ZnO(0001) (wurtzite, hydroxylated, 5.6 bridging OH/nm²), C atom (bonded to 2 O and C, and to O of the surface) of intact adsorbed acetic acid, θ = 0.92 nm⁻² by r²SCAN on r²SCAN+rVV10 geometries (remark: the slab has an unscreened polarization field; at best metastable, as a reacted form is lower; a bond of the surface opens) => atoms-in-molecules (AIM) charge on C in the ground state 1.60 e, Bader charge of C with the core hole (hole charge included) 0.44 e, ΔN_Bader of the adsorbate (core-hole state minus ground state, overestimates charge transfer) 0.65
aqueous cleavage of the Sn-O bond of Sn(CH3)(OH)2-OSn(OH)2CH3 (a cluster model of a tin-oxo resist) by oxalic acid, 3 extra explicit H2O, [etchant] = 1 M, incoming ligand coordinates to the metal first by ωB97M-V/C-PCM//B3LYP-D4 (remark: this method missed its lab check; the change with temperature is unreliable; the metal has fewer neighbors than in many solids, so may react far more easily than its film; the metal may hold too few waters; ωB97M-V's barriers on metals are below measured ones; forms with a further bridge, which can be much lower, were left out) => per-bond log10 TST rate (rate in s⁻¹) for 1 M etchant at T = 80 °C 7.6
bare TiN(100), reaction SiMe3Cl → SiMe3* + Cl* (SiMe3Cl = chlorotrimethylsilane), 1.16 nm² cell, gas at 10 Pa by transition-state theory on rev-vdW-DF2//r²SCAN+rVV10 (remark: this method missed its lab check on sticking probabilities; its electronic state is in doubt; the product can fall back, so it assumes a further step that takes 1 s) => log10 of the net rate per site in s⁻¹ at 150 °C, ignoring competing reactions -5.1, log10 of the net rate per site in s⁻¹ at 250 °C, ignoring competing reactions -6.4, log10 of the net rate per site in s⁻¹ at 350 °C, ignoring competing reactions -7.3, log10 of the net rate per site in s⁻¹ at 450 °C, ignoring competing reactions -8.0
bare Ru(0001), surface Ru atom (bonded to 9 Ru, and to Zr of the adsorbate; 0.1 Å below the adsorbate-free surface's top heavy atom) beside intact adsorbed ZrCl4, coverage 0.99 per nm² by r²SCAN on r²SCAN+rVV10 geometries => atoms-in-molecules (AIM) charge on Ru in the ground state -0.37 e, Bader charge of Ru with the core hole (hole charge included) -0.63 e
a-SiO₂ (4.1 OH/nm²), HfCl4 adsorbed on a full inhibitor layer of tris(dimethylamino)(methyl)silane (bound by SiMe(NMe2)3 + H* → SiC5H15N2* + C2H7N; 1.4 per nm²), A = 1.45 nm², P = 10 Pa by transition-state theory on optB88-vdW//r²SCAN+rVV10 (remark: not checked against measurements; one patch of a glass that a learned potential made; the slab has a lower form; with estimated vibrations) => log10 of the equilibrium site occupancy (fraction of sites) by the intact molecule at 250 °C, neglecting reactions -4.9
a-Ta₂O₅ (4.7 OH/nm²), tricarbonyl(trimethylenemethane)ruthenium adsorbed on a full inhibitor layer of trimethoxy(propyl)silane (bound by Si(nPr)(OMe)3 + H* → SiC5H13O2* + CH4O; 1.6 per nm²), 1.27 nm² of surface per supercell by transition-state theory on optB88-vdW//r²SCAN+rVV10 (remark: not checked against measurements; one patch of a glass that a learned potential made; the slab has a lower form; with estimated vibrations) => kB T² d ln k_des/dT for molecular desorption at 250 °C 0.77 eV, 150 °C rate constant for desorption as the intact molecule, as log10(k/s⁻¹) 8.3, 250 °C rate constant for desorption as the intact molecule, as log10(k/s⁻¹) 10.1, 350 °C rate constant for desorption as the intact molecule, as log10(k/s⁻¹) 11.3
amorphous Al2O3 with 7.2 OH per nm², reaction O-H* + SiH3Cl → O-SiH2Cl* + H2, 1.11 nm² cell, gas at 10 Pa by transition-state theory on r²SCAN+rVV10 (remark: this method missed its lab check on sticking probabilities; a higher saddle may lie on the way; includes a surface proton's move; one patch of a glass that a learned potential made; other bonds change too; the slab has a lower form; with estimated vibrations) => log10 of the net rate per site in s⁻¹ at 150 °C, ignoring competing reactions -0.8, log10 of the net rate per site in s⁻¹ at 250 °C, ignoring competing reactions -0.7, log10 of the net rate per site in s⁻¹ at 350 °C, ignoring competing reactions -0.6, log10 of the net rate per site in s⁻¹ at 450 °C, ignoring competing reactions -0.5
a free-standing (101) film of 8 cation layers cut from polar orthorhombic (Pca21) ZrO2, polar axis c, 1×2 cell, with 1 × (F⁻ added on the positive face and O replaced by F on the negative face) per 74 Å² cell by r²SCAN+rVV10 (remark: not checked against measurements) => bulk-normalized polar displacement at the slab center (component along the bulk polarization) 68 %, magnitude of the in-plane cation off-centering relative to the anions at the slab center 0.152 Å, out-of-plane cation displacement relative to the anions at the slab centre (towards the positive face) 0.127 Å
clean monoclinic HfO₂(1̄11) surface, etch step *HfCl + HCl(g) → *HfCl-Cl + H (on 1 O) (HCl splitting its H-Cl bond; once the site has reacted with 1 HCl), periodic surface cell, 1.31 nm² in area by HSE06-D3(BJ)//r²SCAN+rVV10 (remark: not checked against measurements; a higher saddle may lie on the way; a lower path may exist; the saddle covers only a later part of the step) => barrier height measured from the initial state of the reaction path 0.47 eV, ETS relative to the separated reactants -0.78 eV
cluster of 3 Sn atoms on adsorbate-free Si(100) in the p(2×2) buckled-dimer reconstruction, unreacted adsorbed state by rev-vdW-DF2 (remark: the same calculation in r2SCAN+rVV10 missed its lab check) => energy of the heaped or upright form less the flat-lying form 1.80 eV
neutral Fe atom interacting with a neutral Ba atom in vacuum, ΔE = E_pair − ΣE_atom, lowest electronic state identified by scalar-relativistic r²SCAN (remark: not checked against measurements) => pair interaction energy at an interatomic distance of 0.7 Å 667.4 eV, pair interaction energy at an interatomic distance of 0.8 Å 401.6 eV, pair interaction energy at an interatomic distance of 0.9 Å 239.8 eV, pair interaction energy at an interatomic distance of 1 Å 144.2 eV, pair interaction energy at an interatomic distance of 1.1 Å 88.04 eV, pair interaction energy at an interatomic distance of 1.2 Å 54.21 eV
Al(CH₃CH(CH₂)CH₃)3 on the Al termination of Al₃Ti(110) by detailed balance with unit sticking on rev-vdW-DF2 (remark: this method missed its lab check on binding energies) => log10 of the desorption rate constant in s⁻¹ at 200 °C 8.0, log10 of the desorption rate constant in s⁻¹ at 300 °C 9.9, log10 of the desorption rate constant in s⁻¹ at 400 °C 11.2
gaseous MoF3⁺, triplet, cation of: molybdenum trifluoride by ωB97X-D3(BJ) => vibrational wavenumber in the harmonic approximation (mode 1 out of 6, lowest first) 67 cm^-1, vibrational wavenumber in the harmonic approximation (mode 2 out of 6, lowest first) 74 cm^-1, vibrational wavenumber in the harmonic approximation (mode 3 out of 6, lowest first) 193 cm^-1, vibrational wavenumber in the harmonic approximation (mode 4 out of 6, lowest first) 727 cm^-1, vibrational wavenumber in the harmonic approximation (mode 5 out of 6, lowest first) 793 cm^-1, vibrational wavenumber in the harmonic approximation (mode 6 out of 6, lowest first) 845 cm^-1
interstitial N at the (101) twin boundary of C54-TiSi₂, 2.49 nm⁻² solute, setting a < b < c by r²SCAN => shortest N–Si interatomic distance 1.85 Å, shortest N–Ti interatomic distance 2.10 Å, Bader partial charge on the N solute -2.38 e, segregation-induced normal expansion of the grain boundary, relative to the undecorated boundary 0.13 Å
wurtzite AlN with Li on 8.33% of the cation sites and Si on 16.7% of the cation sites, stress-free, one quasi-random Al36Si8Li4N48 cell by r²SCAN (remark: the same calculation in r2SCAN+rVV10 missed its lab check) => kt² 5.6 %
ZrF₄ bulk phase [C2/c], etch reaction ZrF4(s) + Htfac(g) → ZrF3(tfac)(g) + HF(g) (tfac = trifluoroacetylacetonate) by ωB97M-V//r²SCAN+rVV10 (remark: only r2SCAN+rVV10 has a lab check's verdict) => overall ΔE per removed atom 2.42 eV
gas-phase dissociative ionization e⁻ + GeH3(iBu) → GeH2(iBu) + H⁺ + 2 e⁻ by r²SCAN-D4//ωB97X-D3(BJ) (remark: not checked against measurements) => minimum energy thermochemically required for the reaction at 0 K 17.06 eV
pristine Mo(110), reaction MoO2(acac)2 → C10H13MoO6* + H* (by C-H scission; MoO2(acac)2 = bis(acetylacetonato)dioxomolybdenum), 1.54 nm² of surface per supercell by r²SCAN+rVV10 (remark: not checked against measurements; other bonds change too) => reaction energy from the separated reactants to the adsorbed products, with the surface annealed -7.45 eV
gallium zinc oxide (amorphous, 2 Ga per 1 Zn), Ga atom (bonded to 4 O at 1.82 to 1.87 Å) (the lower in coupling of 2 such), no defects, quench #1 by HSE06 on r²SCAN geometries (remark: such values missed their lab check; a learned potential made the glass) => ⁷¹Ga quadrupole coupling C_Q (eQV_zz/h) 14.7 MHz
low-density non-crystalline InGaZnO₄ (mass density 4.75 g/cm³), O atom (bonded to 1 In and 2 Ga at 1.85 to 2.23 Å), no defects, quench #7 by r²SCAN with semicore states (remark: such values missed their lab check; a learned potential made the glass) => ¹⁷O NMR quadrupolar coupling parameter C_Q 4.99 MHz
CH2CCH2 adsorbed on Al-terminated θ-CuAl2(001) by detailed balance with unit sticking on r²SCAN+rVV10//rev-vdW-DF2 (remark: the same calculation in rev-vdW-DF2 missed its lab check on binding energies) => log10 of the desorption rate constant in s⁻¹ at 200 °C -7.5, log10 of the desorption rate constant in s⁻¹ at 300 °C -3.1, log10 of the desorption rate constant in s⁻¹ at 400 °C 0.0
Cu (copper) [Fm3̄m], [11̄0]-oriented step edge on the (110) face, no reconstruction, monolayer-high, from the (3 3 1̄) vicinal surface with 5.3 Å wide terraces by RPBE on rescaled PBEsol geometries (remark: such dipoles came out smaller than the few measured ones) => dipole moment per step-edge period μ_step (positive for a work function decrease) -0.030 D
indium zinc oxide (amorphous, 1 In per 5 Zn), Zn atom (bonded to 4 O; 3.94 Å from the defect) at interstitial H (charge -1; as H on metal; nearest metals Zn at 1.6 Å, Zn at 1.7 Å, Zn at 2.7 Å, Zn at 2.8 Å and In at 2.8 Å) by LAK on r²SCAN geometries (remark: such values missed their lab check; a learned potential made the glass; usually not the lowest form at this charge) => ⁶⁷Zn NMR quadrupolar coupling parameter C_Q 25.5 MHz
bare NiAl(110), surface Ni atom (bonded to 6 Al and 3 Ni, and to N of the adsorbate; 0.1 Å below the adsorbate-free surface's top heavy atom; one of 2 alike) beside adsorbed atomic N, coverage 1.08 per nm² by r²SCAN+rVV10 (remark: a bond of the surface opens) => length of the shortest nickel–aluminum bond 2.31 Å, longest Ni-Al bond distance 2.65 Å, Ni-Ni bond length (min) 2.53 Å, max. Ni-Ni bond distance 2.86 Å, interatomic distance of the Ni-N bond (substrate to adsorbate) 1.86 Å